Calculated properties

crystal & symmetry & functional & density of states within about 0.4 eV of the Fermi energy [states/eV per atom] \\
\hline
Ba3MgO & Pm-3m & r2SCAN+D3(BJ) & 0.869 \\